Computed values

- boron at the Σ7 (0001) twist grain boundary in hexagonal close-packed ruthenium, Γ = 1/1.33 atoms/nm²: RPBE (remark: the same calculation in r2SCAN missed its lab check) segregation energy at the most stable site, relative to an interstitial site in bulk Ru (negative = favorable segregation) -1.22 eV